* Sr2MnSeO6 [I4/m]: r²SCAN+rVV10 (remark: not the ground state) largest spin moment on one atom 2.758 μB
* gahnite (ZnAl2O4), [110] axis strained by -2.25%, remaining dimensions unchanged: DFT-r2SCAN lowest optical phonon at the zone centre (negative if imaginary) 195.1 cm⁻¹
* LaY3Sb2Se2 [Pm]: PET-OMat-S (machine-learned potential) volume 28.1 Å³ per atom
* Mg3ZnO4 [P-6m2], uniaxial strain ε = +2% along [11-20]: DFT-PBEsol calculated band gap 2.29 eV